First-principles data

Mo$_{2}$CrMn$_{3}$ (R$\bar{3}$m) / TM (remark: doubtful: it includes the strain energy of another functional's geometry) / ΔH$_{f}$: 0.01 eV/atom